Calculated properties

Formula & Functional & Remark & Result \\
\hline
F on O's site in amorphous Ga2O3 & r2SCAN meta-GGA & a learned potential made the glass; not checked against measurements & std. dev. of the charge-state transition level ε(+1/-1) over sites 0.18 eV \\
amorphous indium antimony oxide (In:Sb = 5:1 in atomic ratio) with interstitial hydrogen & HISS & a learned potential made the glass; not checked against measurements & std. dev. among sites of the +1/-1 transition energy level (only hydride sites kept for q = -1) 0.12 eV \\
single H trapped at an O vacancy in amorphous Sn–Zn–O with an Sn:Zn cation ratio of 2:1 & r2SCAN meta-GGA & a learned potential made the glass; not checked against measurements; the RPA puts such levels lower in energy; some of its traps are shallow in r2SCAN, and may ionise in a larger cell; at some sites another trap is over 1 eV lower & std. dev. of the charge-state transition level ε(+1/-1) over sites 0.31 eV; spread (1σ) of the +1/-1 defect transition level over sites, once any downhill hop has occurred in each charge state 0.35 eV \\
Cl on O's site in amorphous In-Ga-Zn oxide (In:Ga:Zn = 4:2:3) & HSE06 (relaxed in HSE06) & a learned potential made the glass; not checked against measurements; some of its traps are shallow in r2SCAN, and may ionise in a larger cell & std. dev. of the charge-state transition level ε(+1/-1) over sites 0.13 eV \\
H_i in low-density a-InGaZnO4 (ρ = 5.53 g/cm³) & HSE06 (relaxed in HSE06) & a learned potential made the glass; not checked against measurements; the RPA puts such levels lower in energy; some of its traps are shallow in r2SCAN, and may ionise in a larger cell & spread (1σ) of the +1/-1 defect transition level over sites, once any downhill hop has occurred in each charge state 0.19 eV \\
Cl occupying the oxygen site in amorphous 1:4:1 In-Ga-Zn oxide & HSE06 hybrid DFT & a learned potential made the glass; not checked against measurements; some of its traps are shallow in r2SCAN, and may ionise in a larger cell & std. dev. of the charge-state transition level ε(+1/-1) over sites 0.29 eV \\
hydrogen interstitial defect in amorphous In-Ga-Zn oxide of metal composition In:Ga:Zn = 4:1:1 & HSE06 hybrid DFT & a learned potential made the glass; not checked against measurements; the RPA puts such levels lower in energy & std. dev. among sites of the +1/-1 transition energy level (only hydride sites kept for q = -1) 0.18 eV \\
amorphous tin zinc oxide (Sn:Zn = 1:1 in atomic ratio) with interstitial hydrogen & DD-PBE0 & a learned potential made the glass; not checked against measurements & std. dev. among sites of the +1/-1 transition energy level (only hydride sites kept for q = -1) 0.18 eV \\